Calculated properties

amorphous indium zinc oxide with an atomic In:Zn ratio of 1:3, In atom (bonded to 5 O; 3.67 Å from the defect) at an O vacancy holding two H (charge 0; as two H on metals; the missing O was bonded to 3 In and 1 Zn; nearest metals In at 1.7 Å, Zn at 2.3 Å, In at 2.4 Å, In at 2.7 Å and In at 3.6 Å) by LAK on r²SCAN geometries (remark: such values missed their lab check, which had only other elements; a learned potential made the glass) => ¹¹⁵In quadrupole coupling C_Q (eQV_zz/h) 256 MHz
Al(CH₃)₂Cl adsorbed on Al-terminated Al₃Ta(110) precovered with 15.1 F per nm², 1.4 nm² surface supercell by rev-vdW-DF2 (remark: the surface itself rearranges; the layer rearranges into a lower form than its reference; the layer has a lower arrangement that the search missed; the search may have missed a lower arrangement of the layer; may include a further rebuilding of the surface) => net Bader charge of the adsorbate 0.11 e, change in surface work function after adsorption -0.75 eV, top harmonic vibrational frequency of the adsorbed species 3025 1/cm
Y atom at the [12̄10]-axis symmetric tilt grain boundary on the (101̄1) plane of hcp Ru, areal solute density 1/0.66 nm⁻² by r2SCAN meta-GGA (remark: not checked against measurements) => surface segregation energy from a substitutional site in bulk Ru, solute at its most stable site on either fracture surface (negative if bound) -3.63 eV
In-Ga-Zn oxide (amorphous, 3:1:1 metal atomic ratio), O atom (bonded to 3 In; 2.94 Å from the defect) at interstitial H (charge -1; as H on metal; nearest metals Zn at 1.6 Å, In at 1.9 Å, In at 3.0 Å, In at 3.4 Å and In at 3.5 Å) by HSE06 on r²SCAN geometries (remark: such values missed their lab check; a learned potential made the glass; usually not the lowest form at this charge) => C_Q(¹⁷O) 5.96 MHz
bare Cu(111) surface, Si atom (bonded to 3 O and C) of intact adsorbed SiPh(OMe)3, 0.67 nm⁻² coverage by PBEsol ΔSCF on r²SCAN+rVV10 geometries (remark: its lab check passed, but had no case like this) => Si 2p3/2 core-level binding energy relative to EF (calibrated against one experimental peak) 102.17 eV
bimolecular gas-phase abstraction step NH₂ + Ga(C₂H₅)₃ → NH₃ + Ga(C₂H₄)(C₂H₅)₂ by PBE0-D3(BJ)//ωB97X-D3(BJ) => reaction enthalpy ΔHr (298 K) -75.6 kJ/mol
bare, unpassivated (101) surface of the anatase polymorph of TiO₂, C atom (bonded to 3 H and N; one of 2 alike) of intact adsorbed HNMe2, 0.86 nm⁻² coverage by r²SCAN+rVV10 => d_C-H 1.09 Å, d_C-N 1.47 Å, height above the topmost non-hydrogen atom of the adsorbate-free surface 2.2 Å
a-SiO₂ with 4.1 surface OH sites per nm², band of the rock of CH3 bonded to N (the 2nd highest in wavenumber of 3 such; one mode per cell) at the reacting site before the step O-H* + (O)2Hf(C5H5)(NMe2)* → (O)3Hf(C5H5)* + HNMe2 (earlier: HfCp(NMe2)3 binds at O-H and loses NMe2 as HNMe2, then the grafted group loses NMe2 as HNMe2 to another O-H), 1.5 nm² supercell by DFT (PBEsol) (remark: not checked against measurements; one small patch, and a learned potential made the glass) => IR intensity per cell with the field normal to the surface 0.9 km/mol
8-formula-unit SrTiO₃ perovskite supercell with 2 Nd substituted for Sr and 2 Al for Ti, space group Cm, single quasi-random configuration, relaxed stress-free cell by HSE06 on r²SCAN+rVV10 geometries (remark: not checked against measurements; 4f levels left out) => computed band gap 3.46 eV
nitrogen substituting for oxygen in amorphous indium gallium oxide with In:Ga = 1:5, site: O, original bonds: O–Ga 1.84 Å, O–Ga 1.91 Å, O–Ga 1.95 Å by HISS (remark: a learned potential made the glass; not checked against measurements, and a related check on crystals missed; one site in one model) => E_CBM - E(+1/-1) 1.60 eV, E(+1/-1) - E_VBM 2.50 eV
Te-substituted diamond (Fd-3m, Te/(Te+C) = 3.12%, Te content 5.5×10²¹ cm⁻³), neutral dopants in a periodic supercell, lattice constants fixed at the undoped r2SCAN values, 3m site symmetry by r2SCAN meta-GGA (remark: not checked against measurements; another form is close in energy, and other methods may prefer it) => average distance from Te to its nearest neighbors 1.918 Å, minimum nearest-neighbour distance of Te 1.904 Å, maximum nearest-neighbour distance of Te 1.960 Å, off-site displacement of the tellurium atom 0.21 Å, mean nearest-neighbour distance at the substitution site in the pristine host 1.541 Å, computed bandgap shift caused solely by the dopants' lattice strain -0.248 eV
reaction in water with HF and SiF₃(Ge(GeH₃)₃) as reactants and SiF₄ and GeH(GeH₃)₃ as products, pure water as a continuum only, non-dissociated solutes at 1 mol/L by r²SCAN-D4/SMD//B3LYP-D4 (remark: checked against only a few measurements; the continuum hydrates HF too weakly) => Gibbs free energy of reaction at 25 °C -105.2 kJ/mol